Calculated properties

Task: estimate the DFT (PBEsol) result for the Cd2OSe(100) surface in Pnma (film thickness 6.0 Å).
Answer: surface energy per unit area 0.31 J m-2

Q: What does hybrid DFT (HSE06) give for the LuAuIn(10-10) surface in P-62m (film thickness 13.3 Å) (remark: doubtful: it includes the strain energy of another functional's geometry)?
A: The surface energy per unit area is 1.37 J m-2.

Task: estimate the SevenNet-0 (machine-learned potential) result for the Mn2FeAl3(101) surface in P4/mmm (film thickness 10.8 Å).
Answer: surface energy per unit area 1.90 J m-2

Q: What does DFT (PBEsol) give for the CaHfV2O8(100) surface in I-4m2 (film thickness 10.5 Å)?
A: The surface energy per unit area is 0.48 J m-2.

Q: What does DFT (PBEsol) give for the Cu2GeS2Se(010) surface in Imm2 (film thickness 16.8 Å)?
A: The surface energy per unit area is 0.43 J m-2.

Q: What does EAM (force field) give for the AuAg2(100) surface in Immm (film thickness 8.5 Å)?
A: The surface energy per unit area is 1.14 J m-2.

Task: estimate the PET-OMAD-S (machine-learned potential) result for the (110) surface of ScHfZn2 in Fm-3m (9.3 Å film).
Answer: surface energy per unit area 1.59 J m-2

Q: What does DFT (r2SCAN) give for the (001) surface of RhNbO4 in P2/c (5.1 Å film)?
A: The surface energy per unit area is 1.44 J m-2.

Task: estimate the hybrid DFT (HSE06) result for the Ti5Cu(100) surface in Cmmm (film thickness 4.0 Å) (remark: doubtful: it includes the strain energy of another functional's geometry).
Answer: surface energy per unit area 1.69 J m-2

Q: What does DFT (r2SCAN) give for the (10-10) surface of hexagonal ZrO in P-62m (12.1 Å film)?
A: The surface energy per unit area is 2.47 J m-2.

Q: What does DFT (PBEsol) give for the (001) surface of RuNiGeSi in P21 (4.6 Å film)?
A: The surface energy per unit area is 1.94 J m-2.

Q: What does PET-MAD-S 1.6 (machine-learned potential) give for the ordered In0.2Ga0.8As0.4Sb0.6(11-20) surface in R3m (film thickness 6.4 Å)?
A: The surface energy per unit area is 0.59 J m-2.

Q: What does Stillinger-Weber (force field) give for the ordered Cd0.75Zn0.25Se0.75Te0.25(010) surface in Cm (film thickness 10.7 Å)?
A: The surface energy per unit area is 0.72 J m-2.

Task: estimate the r2SCAN+SOC result for the Ca2LaAg2Ge2(11-20) surface in R-3m (film thickness 4.6 Å) (remark: doubtful: it includes the strain energy of another functional's geometry).
Answer: surface energy per unit area 0.75 J m-2

Q: What does DFT (PBEsol) give for the (100) surface of Mg4Rh3Cu in I4/mmm (4.4 Å film)?
A: The surface energy per unit area is 1.44 J m-2.

Q: What does BLYP give for the (001) surface of La3Pt4Ge2 in C2/m (16.5 Å film) (remark: doubtful: it includes the strain energy of another functional's geometry)?
A: The surface energy per unit area is 0.66 J m-2.

Q: What does DFT (r2SCAN) give for the Mg8ScPt6(11-20) surface in R-3 (film thickness 7.7 Å)?
A: The surface energy per unit area is 1.39 J m-2.

Task: estimate the DFT (r2SCAN) result for the MoNiCu(11-20) surface in P-6m2 (film thickness 4.1 Å).
Answer: surface energy per unit area 2.40 J m-2

Task: estimate the DFT (PBEsol) result for the ordered Sr0.5Ca2.5Mg2(110) surface in P4/mmm (film thickness 11.1 Å).
Answer: surface energy per unit area 0.58 J m-2

Task: estimate the SevenNet-0 (machine-learned potential) result for the CrTi2ZrN4(11-20) surface in R3m (film thickness 6.1 Å).
Answer: surface energy per unit area 1.69 J m-2

Task: estimate the SOGGA result for the CaZrP2(11-20) surface in R3m (film thickness 7.6 Å) (remark: doubtful: it includes the strain energy of another functional's geometry).
Answer: surface energy per unit area 1.18 J m-2

Task: estimate the hybrid DFT (HSE06) result for the La2CoRhO6(11-20) surface in R-3 (film thickness 5.6 Å) (remark: doubtful: it includes the strain energy of another functional's geometry).
Answer: surface energy per unit area 1.04 J m-2

Task: estimate the r2SCAN+SOC result for the La2PTe(11-20) surface in R3m (film thickness 17.0 Å) (remark: doubtful: it includes the strain energy of another functional's geometry).
Answer: surface energy per unit area 0.97 J m-2

Q: What does PBEsol+SOC give for the (100) surface of GdCoSi3 in I4mm (4.0 Å film)?
A: The surface energy per unit area is 1.63 J m-2.

Q: What does r2SCAN+D3(BJ)-ATM give for the Sr2La2O5(001) surface in Cmce (film thickness 10.2 Å)?
A: The surface energy per unit area is 1.56 J m-2.

Q: What does DFT (r2SCAN) give for the W7Cr6(10-11) surface in R-3m (film thickness 12.4 Å)?
A: The surface energy per unit area is 3.47 J m-2.

Task: estimate the DFT (PBEsol) result for the Y2CF2(11-20) surface in P-3m1 (film thickness 9.1 Å).
Answer: surface energy per unit area 1.60 J m-2

Q: What does DFT (PBEsol) give for the Ce2Ni2Sn(001) surface in Immm (film thickness 3.9 Å)?
A: The surface energy per unit area is 1.31 J m-2.

Task: estimate the DFT (PBEsol) result for the ordered Mg0.2Cd0.8O(001) surface in I4/m (film thickness 4.6 Å).
Answer: surface energy per unit area 0.71 J m-2

Task: estimate the DFT (r2SCAN) result for the BiIn3S6(010) surface in P21/m (film thickness 3.9 Å).
Answer: surface energy per unit area 0.30 J m-2

Q: What does GAM give for the Fe3B4(010) surface in Immm (film thickness 5.9 Å) (remark: doubtful: it includes the strain energy of another functional's geometry)?
A: The surface energy per unit area is 3.33 J m-2.

Task: estimate the MS-B86bl result for the (111) surface of Fe3As in Pm-3m (6.2 Å film) (remark: doubtful: it includes the strain energy of another functional's geometry).
Answer: surface energy per unit area 1.34 J m-2